A substitutional Pt impurity complexed with a C interstitial in diamond cubic Si (Fd-3m) (charge -1, spin 1/2, about Cs symmetry, nucleus: Pt with 5 Si at 2.35 to 2.51 Å, part of the defect, 3.47 Å from the atom with the most spin) was studied in HSE06 hybrid DFT, where its ∫(ρ↑ − ρ↓) dV over the atom's Voronoi cell equals 0.002 electrons, its net p-electron spin within the atom's projector augmented-wave sphere equals 0.001 electrons and its d-projected spin magnetization within the atom's PAW sphere equals -0.005 electrons.